Al2PAs (space group R3m) by GW (G0W0@PBE) → theoretical bandgap energy 2.06 eV
trigonal intermetallic PtCuSn2 (space group P-3m1) by PET-OMat-S (machine-learned potential) → bulk modulus B 98 GPa
trigonal lanthanum yttrium oxide LaYO3 (space group P3m1) by SevenNet-l3i5 (machine-learned potential) → cell volume per atom 15.3 A^3/atom
trigonal VSTe (space group P-3m1) by LDA (remark: doubtful) → C44 10.81 GPa, Poisson's ratio (Voigt–Reuss–Hill average) 0.289